Calculated properties

r2SCAN+rVV10 predicts that Ca2FeO3 in P-3m1 has an energy of formation of -2.58 eV per atom.
BEEF-vdW gives Lu4PAsBi2 in P2/m, No. 10 an energy of formation of -1.01 eV per atom.
RPA@PBEsol gives CoPdNi2N in P4/mmm, No. 123 (remark: doubtful: it includes the strain energy of another functional's geometry) an energy of formation of 0.01 eV per atom.
r2SCAN gives Cs2NbF4 in I4/mmm, No. 139 an energy of formation of -2.50 eV per atom.
PBEsol gives BVO4 in I41/amd an energy of formation of -2.30 eV per atom.
r2SCAN gives VFe2Ni in R-3m, No. 166 (remark: doubtful) an energy of formation of 0.10 eV per atom.
PET-OMat-S (machine-learned potential) predicts that Hf2TaC3 in P-3m1, No. 164 has an energy of formation of -0.92 eV per atom.
r2SCAN gives Ca2Na2SeTeF2 in P4mm, No. 99 an energy of formation of -2.43 eV per atom.
PET-OMat-S (machine-learned potential) gives RbVCl6 in C2/m (remark: doubtful: it relaxed to a cell whose proportions differ from the given one's by over 8%) an energy of formation of -1.44 eV per atom.
SCAN predicts that Mg2PtPd in P4/mmm, No. 123 has an energy of formation of -0.93 eV per atom.
WC predicts that Zr3TiC in Pm-3m, No. 221 has an energy of formation of -0.26 eV per atom.
r2SCAN+D3(BJ) predicts that MgCd3O4 in Cmmm (remark: doubtful: it includes the strain energy of another functional's geometry) has an energy of formation of -1.68 eV per atom.
PBEsol predicts that RuRh2Al4 in Cmmm, No. 65 has an energy of formation of -0.77 eV per atom.
PET-OMAD-S (machine-learned potential) gives Rh2CuAl3 in P4/mmm, No. 123 an energy of formation of -0.80 eV per atom.
vdW-DF-cx gives Cu8Ge in I4/mmm an energy of formation of -0.01 eV per atom.
r2SCAN+rVV10 gives CdMg4S2Te3 in Cm, No. 8 an energy of formation of -1.13 eV per atom.
r2SCAN+rVV10 gives MoRu2Si in P4/mmm, No. 123 (remark: doubtful: it includes the strain energy of another functional's geometry) an energy of formation of -0.37 eV per atom.
PBEsol gives Y5Pb2O12 in C2/m, No. 12 an energy of formation of -2.59 eV per atom.
PET-OMat-S (machine-learned potential) gives Ir2CuPt in Fm-3m, No. 225 an energy of formation of 0.32 eV per atom.
PET-OMat-S (machine-learned potential) gives NaLi2LaBi2 in P-3m1, No. 164 an energy of formation of -0.69 eV per atom.
rev-vdW-DF2 predicts that SiAsH in P3m1, No. 156 has an energy of formation of 0.01 eV per atom.
AM05 predicts that Ba2Ag2S2Se in C2/m, No. 12 has an energy of formation of -1.17 eV per atom.
PBEsol predicts that TiTaNbRu3 in P4mm has an energy of formation of -0.42 eV per atom.
SCAN+rVV10 gives SnPbSeTe in Pmn2_1, No. 31 an energy of formation of -0.35 eV per atom.